DFT results

vacuum-separated Hf₀.₅Zr₀.₅O₂ (011) slab containing 8 cation planes and constructed from the non-centrosymmetric orthorhombic structure (space group Pca2_1), polarization along the c axis, alternating Hf/Zr layers, coverage of 1 NH₃ per 37 Å² on each surface / r2SCAN+rVV10 (remark: not checked against measurements; it may have no barrier to the lower form; only metastable) / relaxation of the metal-layer spacing d_1,2 compared with the bulk crystal (first layer on the positive side of the polarization): -18.9 % / relaxation of the metal-layer spacing d_2,3 compared with the bulk crystal (first layer on the positive side of the polarization): 11.0 % / relaxation of the metal-layer spacing d_3,4 compared with the bulk crystal (first layer on the positive side of the polarization): -3.8 % / relaxation of the metal-layer spacing d_4,5 compared with the bulk crystal (first layer on the positive side of the polarization): 6.3 % / relaxation of the metal-layer spacing d_5,6 compared with the bulk crystal (first layer on the positive side of the polarization): -6.0 % / relaxation of the metal-layer spacing d_6,7 compared with the bulk crystal (first layer on the positive side of the polarization): 8.0 %
a free-standing (100) film of 6 cation layers cut from antipolar orthorhombic (Pbca) HfO2, indexed on a 10.0 × 5.2 × 5.0 Å cell, at -3% biaxial strain, bare / r2SCAN+rVV10 (remark: this method missed its lab check; it may have no barrier to the lower form; only metastable) / interlayer relaxation between cation layers 1 and 2 relative to the bulk (numbered from the surface, averaged over both faces): 10.9 % / interlayer relaxation between cation layers 2 and 3 relative to the bulk (numbered from the surface, averaged over both faces): -0.1 % / interlayer relaxation between cation layers 3 and 4 relative to the bulk (numbered from the surface, averaged over both faces): 0.2 %
freestanding (100)-oriented antipolar Pbca ZrO₂ thin film with a thickness of 6 cation layers, top and bottom surfaces each with 1 O swapped for as many NH per 27 Å², Miller indices of the 10.1 × 5.3 × 5.1 Å cell / r2SCAN+rVV10 (remark: not checked against measurements) / interlayer relaxation between cation layers 1 and 2 relative to the bulk (numbered from the surface, averaged over both faces): 9.0 % / interlayer relaxation between cation layers 2 and 3 relative to the bulk (numbered from the surface, averaged over both faces): -0.2 % / interlayer relaxation between cation layers 3 and 4 relative to the bulk (numbered from the surface, averaged over both faces): 0.4 %